LAK on r²SCAN geometries run on amorphous oxide with a metal composition of In:Ga:Zn = 2:1:3, O atom (bonded to 2 Ga and 2 Zn; 3.48 Å from the defect) at an O vacancy holding one H (charge -1; as H on metal; the missing O was bonded to 1 In, 1 Ga and 1 Zn; nearest metals Zn at 1.7 Å, Ga at 1.7 Å, In at 2.3 Å, In at 2.8 Å and Zn at 3.2 Å) (remark: such values missed their lab check; a learned potential made the glass; it may ionize in a larger cell; metals trap two of the electrons, and in HSE06 such forms are almost never as stable as charge +1) finished: quadrupole coupling C_Q of ¹⁷O = -2.81 MHz